{"formula": "InGaZnO₄ with an amorphous structure", "case": "O atom (bonded to 3 In; to 3 In and 1 Ga without the defect; 2.53 Å from the defect) at an O vacancy (charge +2; the missing O was bonded to 2 In and 2 Zn; nearest metals Zn at 2.1 Å, In at 2.3 Å, In at 2.4 Å, Zn at 2.6 Å and Ga at 3.2 Å)", "xc": "DFT (r2SCAN)", "remark": "not checked against measurements; a learned potential made the glass; without the cell's charged background, about 0.2 eV higher per unit of positive charge; with the core hole its sign may differ", "initial-state ΔBE(O 1s) vs. the O mean in the defect-free film [eV]": 0.85, "initial-state oxygen 1s core-electron binding energy minus that of the same atom without the defect [eV]": 0.62}